Computed values

r2SCAN on r2SCAN+rVV10 geometries gives a free-standing (110) slab of tetragonal (P42/nmc) Hf0.5Zr0.5O2 with 4 cation layers (indexed on a 3.6 × 3.6 × 5.2 Å cell, Hf and Zr in alternate planes, with 2 H2O taken up on each face per 26 Å² cell) (remark: not checked against measurements; sensitive to the arrangement of H) an absolute value of the vacuum-level discontinuity across the film of 0.00 eV.